Calculated properties

## Mn₈Sb₁₆O₃₃ [P1, #1]
r²SCAN+U results
remark: the magnetic order is undecided
total magnetic moment per atom: 0.32 μB per atom

## AlSr₃O₄F [I4/mcm, #140]
HSE06 results
computed minimum vertical gap between the valence and conduction bands: 6.30 eV
calculated density: 4.86 g/cm^3
energy above the convex hull of competing phases: 2 meV atom⁻¹

## AgTaF₆ (silver hexafluorotantalate) [P4₂/mcm, #132], (001) surface plane
r²SCAN results
surface formation energy: 0.20 J/m^2

## monoclinic MoY₂O₆
derived from HSE06, and from the study of self-trapping (r²SCAN, with the carrier's self-interaction removed), with any spin-orbit correction results
computed bandgap with any SOC correction, minus the depth of the electron polaron level: 1.75 eV

## Zn₂Ni₃B [P4₁32, #213]
r²SCAN results
formation enthalpy: -0.25 eV/atom

## SnCuY₃S₇ [P6₃, #173], (101̄0) surface plane
r²SCAN results
valence band maximum below the vacuum level: 5.81 eV

## Zr15MoO6N18 [R3]
r²SCAN results
total magnetic moment per atom: 0.00 μB per atom

## BiAl₂Ti₄ [Fmmm, #69]
r²SCAN results
K0: 74 GPa

## Na3LuBi2Te6 [C2/m]
r²SCAN+rVV10 results
formation enthalpy: -0.92 eV/atom

## Sn₉Ni₈K₁₄O₃₂ [P1, #1]
r²SCAN+U results
average volume per atom: 13.5 Å^3/atom

## ZrAgRbSeS₂ [Cmcm, #63]
r²SCAN results
shear modulus G: 20 GPa
Young's modulus E: 50 GPa

## Bi₁₀Ge₄O₂₃ [P1, #1]
HSE06 results
computed minimum vertical gap between the valence and conduction bands: 3.54 eV